CHGNet 0.3.0 (machine-learned potential) predicts that tetragonal BaPd2P2 (P4/mmm) (at 2 GPa) has an atomic volume of 20.8 A^3/atom. PBE predicts that orthorhombic Pb3HfF10 (Pmmm) has a calculated density of 8.101 g/cm^3, an average nearest-neighbor distance of 2.349 Å, an a-axis lattice constant of 3.822 Å, a unit cell dimension b of 6.923 Å, a cell length c of 7.670 Å and a mean Hf-site bond distance (CN = 4) of 2.063 Å. PBE predicts that tetragonal SrPbTi2O6 (P4/mmm) has an atomic volume of 12.4 A^3/atom. PET-MAD-S 1.6 (machine-learned potential) predicts that trigonal Mg2Zn4S3Se3 (P3m1) has a formation enthalpy of -1.11 eV atom⁻¹. PBE gives tetragonal Ba2TiNbO6 (P4/mmm) (at 2.5 GPa) a DOS near EF (about ±0.2 eV) of 0.198 states/eV per atom. PBE gives Hf3ZrO8 (Pmm2) (+3% uniaxial strain along [010], other dimensions held) a uniaxial stress (tension positive) of 9.713 GPa. r2SCAN predicts that Y3CF5 (P-62m) (at 4 GPa) has a volume change of -5.095 %. PBEsol predicts that trigonal Ga2AlNAs2 (P3m1) has a calculated density of 4.984 g/cm^3, an average nearest-neighbor distance of 2.197 Å, an a-axis lattice constant of 3.706 Å, a cell length c of 9.250 Å and a mean N-site bond distance (CN = 4) of 2.129 Å. revPBE predicts that hexagonal CaPb2 (P63/mmc) ((0001) plane strained biaxially by -3%) has an atomic volume of 34.5 A^3/atom. B3LYP gives tetragonal Cu2ZnSnS4 (I-4) ((001) plane strained biaxially by +3%) a calculated minimum direct band gap of 1.376 eV. PBEsol predicts that FePtPdNi (R3m) (-2% biaxial strain in the (10-10) plane) has an ε⊥ (normal to the (10-10) plane) of 1.848 %. PBEsol predicts that orthorhombic RuCoPtSi6 (Imm2) has an atomic volume of 14.3 A^3/atom.